Calculated properties

Task: estimate the vdW-DF2 result for rhombohedral BaAg2Si (space group R3m, No. 160).
Answer: computed band gap 0.00 eV

Task: estimate the HISS result for trigonal CaH2Se2 (space group P-3m1, No. 164).
Answer: computed band gap 4.38 eV

Task: estimate the r2SCAN meta-GGA result for rhombohedral CaCdPH (space group R-3m, No. 166).
Answer: computed band gap 1.33 eV

Q: What does AM05 give for NiCu2 (space group Cmmm) (on the lattice of NiAu2)?
A: The computed band gap is 0.00 eV.